Simulation summary

- Nb3Se4 [P63/m]: r2SCAN+D4 magnetic moment 0.0 μB/atom
- GaIn3Sb4 [P-43m]: HSEsol magnetic moment 0.0 μB/atom
- Al3AuTa2 [P63/mmc]: r²SCAN magnetic moment 0.0 μB/atom
- AlSiS [R-3m]: r²SCAN magnetic moment 0.0 μB/atom